{"compound": "elementary step AlBr₂I* → AlBr₂* + I* at the Al/Sc-terminated (111) surface of Al₃Sc", "method": "RPBE//rev-vdW-DF2", "remark": "the saddle has no imaginary mode on a rigid slab", "intrinsic activation energy of the surface step, from the adsorbed reactant [eV]": 0.13, "energy of the activated complex relative to the reactant in the gas phase [eV]": -1.08}